cubic magnesium tungsten oxide (Mg3WO6) [Pa-3] | DFT-r2SCAN | average volume per atom: 12 Å3/atom
monoclinic intermetallic La3Au3Ga [C2/m] | DFT-r2SCAN | average volume per atom: 26 Å3/atom
monoclinic potassium cerium erbium sulfide (K3Ce2ErS6) [C2/m] | r²SCAN+rVV10 | average volume per atom: 27 Å3/atom
hexagonal intermetallic YPd6Ga4 [P-6m2] | DFT-r2SCAN | average volume per atom: 16 Å3/atom
tetragonal intermetallic MgIn3Sn4 [P4/mmm] | DFT-r2SCAN | average volume per atom: 26 Å3/atom
trigonal rubidium gallium thorium bromide (RbGaThBr6) [P-31c] | r²SCAN+rVV10 | average volume per atom: 40 Å3/atom
monoclinic intermetallic Ag2AuAl [C2/m] | DFT-r2SCAN | average volume per atom: 17 Å3/atom
PbCo2Cl6 [C2/m] | r²SCAN+U+rVV10 | average volume per atom: 27 Å3/atom
orthorhombic NpO6RbSb [Imma] | r²SCAN+U | average volume per atom: 17 Å3/atom
tetragonal barium nickel palladium germanide (BaNiPdGe2) [I-4m2] | DFT-r2SCAN | average volume per atom: 21 Å3/atom
orthorhombic copper magnesium platinum oxide (CuMgPt2O6) [Cmmm] | r²SCAN+U | average volume per atom: 11 Å3/atom
rhombohedral Bi2Po4Sn [R-3m] | r²SCAN+rVV10 | average volume per atom: 36 Å3/atom